DFT results

one Cl atom filling a monovacancy 4.1 Å beneath the Cu(111) surface by rev-vdW-DF2 -> perpendicular height of chlorine measured from the outermost atoms of the clean surface -4.29 Å, shift of Cl from its lattice site 0.14 Å, distance between Cl and the closest Cu atom 2.51 Å, Bader charge on Cl -0.55 e, largest atomic displacement in the host lattice 0.11 Å
SiBCN (amorphous, 8 at% H, model formula Si28B24N54C8H10), reaction B-N + HF → B-F + H-N of one molecule with one B-N bond, at one 1.45 Å bond picked for a low transition state and for a low product, with the attacked B bonded to 3 N, and the leaving N to 1 H and 2 B at angles of 104° and 118° to the bond by rev-vdW-DF2 on r2SCAN+rVV10 geometries (remark: barely checked against measurements; the glass is a bond-switching model; this glass's gap and easiest reactions may be those of defects; probably about 0.2 eV too low, to judge by coupled cluster on molecules; the highest of 2 saddles; the attacked bond doesn't fully break) -> TS energy (relative to the isolated molecule and bare glass) -0.49 eV, energy barrier relative to the most stable pre-reaction complex at the bond 0.18 eV
net ALD reaction Mo(C6H6)2(g) + 4 SiHCl3(g) → MoSi2(s) + 4 HCl(g) + 2 SiCl4(g) + 2 C6H6(g) by ωB97M-V with measured sublimation enthalpies and rev-vdW-DF2's formation energy of the solid (remark: this method missed its lab check) -> heat of reaction at 298 K (ΔH) -0.52 eV
clean Ru(0001) surface, full inhibitor layer of bis(dimethylamino)dimethylsilane (bound by SiMe2(NMe2)2 → SiC6H17N2* + ½ H2), 1.57 nm² cell, 1.9 molecules per nm² by r2SCAN+rVV10 -> largest opening diameter after removal of the most weakly bound molecule 5.4 Å, fraction of surface area covered by the molecules' vdW spheres 0.93, largest opening diameter 1.3 Å, mean z_top of the molecules above the surface 5.5 Å
the gas-phase dissociative electron attachment e⁻ + IrCp(thf) → Ir(thf)⁻ (as loosely held pieces) + Cp, thf: tetrahydrofuran by r2SCAN-D4//ωB97X-D3(BJ) (remark: not checked against measurements; a ground state's spin is unsure) -> 0 K thermochemical limit for the reaction 2.26 eV
single Hf adatom on freestanding graphene with a divacancy passivated by 4 H atoms, one per edge atom, at the transition state for passing through by r2SCAN+rVV10 -> distortion energy of the sheet 3.41 eV
electron attachment to an isolated AlCl(OH) molecule with dissociation into neutral AlCl and the OH⁻ anion by B2GP-PLYP-D3(BJ)//ωB97X-D3(BJ) (remark: not checked against measurements) -> 0 K thermochemical limit for the reaction 1.68 eV
dissociation of adsorbed CH3CCH into adsorbed CH2CCH and an adsorbed H atom on Si-terminated IrSi(011) (axes b < a < c) by rev-vdW-DF2 (remark: not checked against measurements) -> ΔE_rxn (species adsorbed separately) 0.43 eV
otherwise hydrogen-terminated silicon (001)-(2×1) with one gallium atom just below the adsorption site, reaction Si2H6(g) → SiH3* + SiH3* (dissociative adsorption) at the two atoms of one dimer (bare Si and bare Si), 2.36 nm² cell by RPBE//r2SCAN+rVV10 (remark: r2SCAN+rVV10 missed its lab check on barriers) -> Ea (relative to the adsorbed state) 0.39 eV, apparent barrier referenced to separated reactants 0.71 eV, ΔE‡_rev 2.02 eV, energetic span of the reaction path (largest rise from any state to a later one) 0.71 eV
gas-phase reaction SiH3Me + HF → SiH2MeF + H2 by ωB97M(2)//PBE0-D3(BJ) (remark: not checked against measurements; the barrier from the reactants' complex may be much higher) -> HTS − ΣH(separated reactants) at 298 K, one step 127.1 kJ mol⁻¹
the aqueous cleavage of the Si-N bond of Si(NH2)(OH)2-N(SiH3)2 (a cluster model of silicon nitride) by H3PO4, 3 further explicit waters, etchant at 1 mol/L, associative path by ωB97M-V/SMD//B3LYP-D4 (remark: this method missed its lab check) -> free energy of the product complex with respect to the isolated reactants at 25 °C -16.9 kJ mol⁻¹
gas-phase dissociative electron attachment e⁻ + nPrCOOH → CH2C(O)OH + C2H5⁻, parent molecule: butyric acid by r2SCAN-D4//ωB97X-D3(BJ) (remark: not checked against measurements) -> 0 K thermochemical limit for the reaction 3.65 eV
TiAl intermetallic [P4/mmm, #123], O atoms dispersed at random in the lattice interstices, 11.8 per 100 lattice sites by PBEsol -> typical O–O nearest-neighbor distance 2.96 Å, typical dNN(O→Al) 1.84 Å, typical dNN(O→Ti) 2.05 Å, typical Al–Al nearest-neighbor distance 2.78 Å, typical dNN(Al→Ti) 2.79 Å, typical Ti–Ti nearest-neighbor distance 2.78 Å
4H-SiC [P6_3mc, #186], N-N pair (N_i–N_i), 4H polytype, charge +1, spin 1/2, about C1 symmetry, nucleus: C with 2 N at 1.39 to 1.43 Å and 3 Si at 1.90 to 2.24 Å, 1.43 Å from the atom with the most spin by PBEsol on HSE06 geometries (remark: this charge is never the stable one) -> A_iso(¹³C) -6.64 MHz, dipolar part of the ¹³C hyperfine interaction, (A∥ − A_iso)/2 17.4 MHz, Voronoi spin population of the atom 0.145 electrons
a-In–Ga–Zn–O with cation ratio In:Ga:Zn = 1:1:2, O atom (bonded to 4 Zn at 1.97 to 2.03 Å), defect-free, quenched sample 3 by LAK on r2SCAN geometries (remark: such values missed their lab check; a learned potential made the glass; the sign means little, as η is near 1) -> C_Q (e²qQ/h) of ¹⁷O 2.27 MHz
TiSi2 (titanium silicide) [Fddd, #70], V_Ti migration, self-diffusion, axes a < b < c, rich limits set by the pure elements or spontaneous vacancies, ignoring other compounds by optB86b-vdW on r2SCAN geometries (remark: the same calculation in r2SCAN missed its lab check; an upper bound; diffusion in real samples may be far faster) -> activation energy for diffusion including vacancy formation in the titanium-rich limit 7.65 eV, activation energy for diffusion including vacancy formation in the silicon-rich limit 6.00 eV
gaseous NiH(dmap)⁻, doublet, anion of: (1-dimethylamino-2-propoxo)hydridonickel by ωB97X-D3(BJ) -> center–ligand internuclear distance R(Ni–H) 1.588 Å, Ni–O separation 1.963 Å, Ni–N separation 2.184 Å, bond angle ∠(H–Ni–N) 110 deg, bond angle ∠(H–Ni–O) 167 deg, bond angle ∠(N–Ni–O) 84 deg
YAl3N4 (yttrium aluminum nitride) [Cm, #8], Ge-for-Al substitution, an ordered alloy, on the 2a site with 4 N neighbours at a mean 1.96 Å by HSE06 -> nearest-neighbour Ge–N distance, charge state +1 1.88 Å, Δr(Ge) from the lattice site, q = +1 0.01 Å, nearest-neighbour Ge–N distance, charge state -1 1.97 Å, Δr(Ge) from the lattice site, q = -1 0.19 Å
β-Ga2O3 [C2/m, #12], As-for-O substitution, charge +2, spin 1/2, on the O site with 3 Ga at a mean 1.91 Å, about C1 symmetry, nucleus: O with 3 Ga at 1.84 to 1.98 Å, 2.96 Å from the atom with the most spin by r2SCAN on HSE06 geometries (remark: this charge is never the stable one) -> electric quadrupole interaction constant eQV_zz/h of O-17 5.43 MHz, Voronoi spin population of the atom 0.068 electrons
zincblende ZnS [F-43m, #216], Zn vacancy, in its lowest form at each charge by HSE06 (remark: not checked against measurements) -> principal value of the isotropic elastic dipole tensor, P, for q = -2 and EF = E_VBM (positive = expansive) -3.4 eV
wurtzite AlN alloyed with Sb at 16.7% of the cation sites, stress-free, one quasi-random Al40Sb8N48 cell by PBEsol (remark: the gap is narrow, which makes responses unsure) -> c-axis longitudinal acoustic velocity with piezoelectric stiffening 8.61 km/s
CF_ad → Cad + F_ad on the (0001) surface of Co by r2SCAN+rVV10//rev-vdW-DF2 (remark: the same calculation in rev-vdW-DF2 missed its lab check) -> forward barrier Ea,fwd, referenced to the adsorbed reactant 1.29 eV
gas-phase dissociation TiCl2(OMe)2 → TiCl(OMe)2 + Cl by ωB97M-V//ωB97X-D3(BJ) (remark: not checked against measurements) -> bond strength (BDE, 0 K) 3.97 eV
TiO2 in the rutile structure with Sc on 2 of the Ti sites and Cl on 2 of the O sites in 8 formula units, lowest arrangement found, stress-free, space group Imma by r2SCAN+rVV10 (remark: not checked against measurements) -> fraction of O character at the top of the valence band 0.53, fraction of Cl character at the top of the valence band 0.44, relative contribution of Ti orbitals to the CB edge 0.89, relative contribution of O orbitals to the CB edge 0.08
gas-phase ion-pair formation e⁻ + InCl2(NMe2) → InCl2⁻ + NMe2⁺ + e⁻ by ωB97M-V//ωB97X-D3(BJ) (remark: not checked against measurements; a ground state's spin is unsure; the ion is taken intact, though it has a lower isomer) -> 0 K thermochemical limit for the reaction 7.88 eV
the 180° domain wall on (10-10) in wurtzite Ga0.750Y0.250N, the zigzag inversion boundary IDB*, one random arrangement of 216 sites by LDA on r2SCAN+rVV10 geometries (remark: not checked against measurements) -> domain-wall energy 170 mJ/m², average domain wall migration barrier per unit area for a one-step advance of a flat wall 379 mJ/m²
H–H bond cleavage (H2* → 2 H*) on Rh(111) at a Cp precoverage of 2.5 per nm², 1.57 nm² cell by RPBE//rev-vdW-DF2 (remark: the top lies below the separated reactants or products) -> reverse barrier height, Eb,rev, from products at infinite separation on the surface 0.60 eV, transition-state energy relative to the gas-phase reactant 0.07 eV
amorphous InGaZnO4 (cooled at 3 K/ps), O atom (bonded to 1 In, 1 Ga and 2 Zn at 1.88 to 2.27 Å), defect-free, quenched sample 7 by r2SCAN with semicore states (remark: such values missed their lab check; a learned potential made the glass) -> C_Q (e²qQ/h) of ¹⁷O -2.95 MHz
rhodium interstitial in amorphous HfO2, charge -1, Fermi level at mid-gap, mean over cells' lowest sites by DD-PBE0 on r2SCAN geometries (remark: not checked against measurements; a learned potential made the glass; the glass settled further in some cells) -> E_sol (ref. free Rh atom) -1.35 eV
gas-phase reaction Cu(dmap)2 → CuH(dmap) + CH3N(CH3)CH2C(CH3)O, dmap: 1-dimethylamino-2-propoxide by transition-state theory on PBE0-D3(BJ) with Lindemann falloff (remark: the same calculation in ωB97M-V missed its lab check on main-group rates; the saddle lies below the separated products) -> log10 k(T, p) in s⁻¹ for T = 300 °C, p = 100 Pa, bath gas N2 0.4
RuAl(110) (clean surface), Ru atom (in C8H10O2Ru; bonded to 6 C, and to 2 Al of the surface) of reacted tricarbonyl(2,3-dimethylbutadiene)ruthenium (split into C8H10O2Ru (on Al and Ru) and CO (on Ru)), coverage 1.00 per nm² by RPBE ΔSCF on r2SCAN+rVV10 geometries (remark: its lab check passed, but had no case like this; its calibration, in a metal, may not carry over; other products may be lower; less sure for a transition metal in a compound) -> Ru 3d5/2 XPS peak position on a Fermi-referenced binding-energy scale calibrated with one measured line 279.78 eV
appearance of F⁺ from gaseous ZrF2Cl2 under electron impact (co-products: ZrFCl2 + 2 e⁻) by CCSD(T)//ωB97X-D3(BJ) (remark: not checked against measurements) -> 0 K thermochemical limit for the reaction 23.92 eV